Simulation summary

Compound & System & Functional & Remark & Result \\
\hline
amorphous SnO2 & one Kr atom & r²SCAN+rVV10 & not checked against measurements; a learned potential made the glass & incorporation energy at the lowest-energy site (relative to the isolated gas species, negative if bound, median of 5 supercells) 2.33 eV; ZPE-corrected solution energy at the most stable site (relative to the free gas, negative if bound, median of 5 cells) 2.35 eV \\
amorphous SiO_x (x = 1.75) in a supercell of composition Si$_{40}$O$_{70}$ & one HF molecule & r²SCAN on r²SCAN+rVV10 geometries & not checked against measurements; the glass is a bond-switching model & incorporation energy at the lowest-energy site (relative to the isolated gas species, negative if bound, median of 5 supercells) -0.42 eV \\